According to DFT (PBEsol), a fluorine dopant on an oxygen site (3-fold site) in fergusonite-type europium orthotantalate (sublattice concentration 1/16) has a N(E) within ~0.4 eV of E_F of 1.159 states/eV per atom, a spin polarisation near the Fermi level of 100 %, a total magnetic moment per cell of 25 Bohr magnetons and a maximum local spin moment of 6.198 Bohr magnetons.
At the r2SCAN+rVV10 level, Pt substituting for Ni in NbIrNiZn [I-4m2] (1 in 8) (remark: doubtful: the average over energy may be far from the value at the Fermi level itself, and can even change the other way) shows a N(E) within ~0.4 eV of E_F of 0.522 states/eV per atom.
According to HSE12s, In2Pd9Y [P4/mmm, #123] has a N(E) within ~0.4 eV of E_F of 0.383 states/eV per atom.
According to DFT-LDA, a neutral vacancy on the platinum sublattice in Pd5Pt4Ge4 [P-1, #2] (26 atoms/cell) has a N(E) within ~0.4 eV of E_F of 0.358 states/eV per atom.